First-principles data

DFT (PBEsol) predicts that Ba2CuAl in R3m has an incompressibility of 12 GPa.
DFT (PBEsol) gives SrMgRh2Ge2 in P-3m1 an incompressibility of 82 GPa.
PET-OMAD-S (machine-learned potential) gives CdSc4P4S in R3m an incompressibility of 71 GPa.
HSEsol predicts that SrPd2In in P63/mmc has an incompressibility of 53 GPa.
PET-MAD-S 1.6 (machine-learned potential) predicts that AuPt5Y4Ca2 in I4/mmm, No. 139 has an incompressibility of 73 GPa.
PET-OMAD-S (machine-learned potential) gives Sn3Ge3Se3STe2 in Cm, No. 8 an incompressibility of 40 GPa.
rigid-ion Morse (force field) gives Sc2ZnSiO6 in R3 an incompressibility of 162 GPa.
DFT (PBEsol) gives BaIrSiO6 in P312 (remark: doubtful) an incompressibility of 112 GPa.
DFT (PBEsol) predicts that InAu2Ta2 in I4/mmm, No. 139 has an incompressibility of 145 GPa.
PET-OMat-S (machine-learned potential) gives MoZrTa2C4 in Pmmm, No. 47 an incompressibility of 291 GPa.
MACE-MPA-0 (machine-learned potential) predicts that Zn2PdY3 in P4/mmm, No. 123 has an incompressibility of 64 GPa.
PET-OMat-S (machine-learned potential) predicts that FeV3O6 in R3, No. 146 has an incompressibility of 172 GPa.
MACE-MPA-0 (machine-learned potential) gives GaZnCoPt in F-43m, No. 216 (remark: not the ground state) an incompressibility of 175 GPa.
DFT (PBEsol) predicts that NbTaAsP in Imm2, No. 44 has an incompressibility of 197 GPa.
DFT (PBEsol) predicts that IrAsS in Pca21, No. 29 has an incompressibility of 191 GPa.
PET-OMAD-S+D3(BJ) (machine-learned potential) gives In2Lu2Se5S in Cm, No. 8 an incompressibility of 43 GPa.